Calculations on interstitial Ag in chalcopyrite AgAlS2 (I-42d) with DD-RSH-CAM (remark: further charges may be stable) yield a transition level (+/-) above Ev of 3.58 eV and a transition level (+/-) below Ec of 0.27 eV.
With HSE06, we obtain for a lead-for-bismuth substitution (Pb(Bi)) in LaBiCu2O2Se2 (P4mm) an acceptor level (0/-) above Ev of 0.01 eV and an acceptor level (0/-) below Ec of 1.00 eV.
Calculations on a titanium-for-tantalum substitution (Ti(Ta)) in 1:2 ordered perovskite barium magnesium tantalate with r²SCAN with HSE06 band edges yield an acceptor level (0/-) above Ev of 0.97 eV and an acceptor level (0/-) below Ec of 3.89 eV.
With HSE06, we obtain for hydrogen at an interstitial site (H(i)) in Ga2SbP (I-42d) a transition level (+/-) above Ev of 0.86 eV and a transition level (+/-) below Ec of 0.73 eV.